transition-state theory on r2SCAN+rVV10 predicts that tetrakis(dimethylamido)hafnium adsorbed on F-terminated TiN(111) (a full F monolayer on the sites of the next N layer) (slab cell with a surface area of 0.93 nm²) (remark: not checked against measurements) has a log10 of the rate constant for non-dissociative desorption in s⁻¹ at 150 °C of 12.6.